| formula | system | functional | remark | ¹⁷O NMR quadrupolar coupling parameter C_Q [MHz] |
|---|---|---|---|---|
| low-density a-InGaZnO4 model with ρ = 5.24 g·cm⁻³ | O atom (bonded to 1 In, 1 Ga and 1 Zn; 2.57 Å from the defect) at interstitial H (charge -1; as a hydroxyl; nearest metals Zn at 2.5 Å, Ga at 2.5 Å, In at 2.6 Å, In at 2.7 Å and Zn at 3.0 Å) | LAK on r2SCAN geometries | such values missed their lab check; a learned potential made the glass; metals trap two of the electrons, and in HSE06 such forms are almost never as stable as charge +1; includes a lasting rearrangement of the glass | 3.25 |